At the DFT-r2SCAN level, Ga at the Σ3 (111)[1-10] symmetric tilt grain boundary of bcc Mo (substituting on the most compressed Mo site, one solute atom per 0.69 nm²) (remark: this method missed its lab check) shows an energy of the segregated solute minus that of the solute on a substitutional site in bulk Mo of -0.60 eV.